crystal  space group  theory  result
tetragonal NiCoSrAs₂  No. 119  r2SCAN  4d-projected local density of states at the Fermi level per eV per strontium atom 0.34; 3d-projected local density of states at the Fermi level per eV per cobalt atom 0.71; 3d-projected local density of states at the Fermi level per eV per nickel atom 0.49; 4s-projected local density of states at the Fermi level per eV per arsenic atom 0.032; 4p-projected local density of states at the Fermi level per eV per arsenic atom 0.40
monoclinic Al₁₉Co₆U₂  No. 12  r2SCAN  6d-projected local density of states at the Fermi level per eV per uranium atom 0.26; 5f-projected local density of states at the Fermi level per eV per uranium atom 1.22; 3d-projected local density of states at the Fermi level per eV per cobalt atom 0.34; 3p-projected local density of states at the Fermi level per eV per aluminum atom 0.13
monoclinic Mn₁₂Zr  No. 5  r2SCAN  4d-projected local density of states at the Fermi level per eV per zirconium atom 0.64; 3d-projected local density of states at the Fermi level per eV per manganese atom 0.43
orthorhombic RuGdGe  No. 62  r2SCAN  5d-projected local density of states at the Fermi level per eV per gadolinium atom 0.51; 4f-projected local density of states at the Fermi level per eV per gadolinium atom 0.040; 4d-projected local density of states at the Fermi level per eV per ruthenium atom 0.71; 4s-projected local density of states at the Fermi level per eV per germanium atom 0.022; 4p-projected local density of states at the Fermi level per eV per germanium atom 0.40
monoclinic AuMg₃Sr  No. 11  r2SCAN  4d-projected local density of states at the Fermi level per eV per strontium atom 0.81; 5d-projected local density of states at the Fermi level per eV per gold atom 0.040
rhombohedral Zn₃CaRb₂F₁₂  No. 166  r2SCAN  3d-projected local density of states at the Fermi level per eV per calcium atom 0.013; 3d-projected local density of states at the Fermi level per eV per zinc atom 0.47; 2p-projected local density of states at the Fermi level per eV per fluorine atom 0.27
tetragonal InPt₆Ge  No. 123  r2SCAN  5d-projected local density of states at the Fermi level per eV per platinum atom 0.64; 5s-projected local density of states at the Fermi level per eV per indium atom 0.073; 5p-projected local density of states at the Fermi level per eV per indium atom 0.012; 4s-projected local density of states at the Fermi level per eV per germanium atom 0.001; 4p-projected local density of states at the Fermi level per eV per germanium atom 0.021
orthorhombic Ga₂La₅P  No. 62  r2SCAN  5d-projected local density of states at the Fermi level per eV per lanthanum atom 0.75; 4f-projected local density of states at the Fermi level per eV per lanthanum atom 0.083; 4s-projected local density of states at the Fermi level per eV per gallium atom 0.026; 4p-projected local density of states at the Fermi level per eV per gallium atom 0.60; 3p-projected local density of states at the Fermi level per eV per phosphorus atom 0.073
orthorhombic AlZn₅Y₂  No. 63  r2SCAN  4d-projected local density of states at the Fermi level per eV per yttrium atom 1.07; 3d-projected local density of states at the Fermi level per eV per zinc atom 0.011; 3p-projected local density of states at the Fermi level per eV per aluminum atom 0.59
La3Ir4Al7  C2/m  r2SCAN  5d-projected local density of states at the Fermi level per eV per lanthanum atom 0.60; 4f-projected local density of states at the Fermi level per eV per lanthanum atom 0.072; 5d-projected local density of states at the Fermi level per eV per iridium atom 0.39; 3p-projected local density of states at the Fermi level per eV per aluminum atom 0.35
Y2MnIr4Si3  P-4m2  r2SCAN  4d-projected local density of states at the Fermi level per eV per yttrium atom 0.60; 3d-projected local density of states at the Fermi level per eV per manganese atom 0.41; 5d-projected local density of states at the Fermi level per eV per iridium atom 0.32; 3p-projected local density of states at the Fermi level per eV per silicon atom 0.34
rhombohedral AlIn₂Au₄Ca  No. 166  r2SCAN  3d-projected local density of states at the Fermi level per eV per calcium atom 0.35; 5d-projected local density of states at the Fermi level per eV per gold atom 0.067; 5s-projected local density of states at the Fermi level per eV per indium atom 0.092; 5p-projected local density of states at the Fermi level per eV per indium atom 0.39; 3p-projected local density of states at the Fermi level per eV per aluminum atom 0.27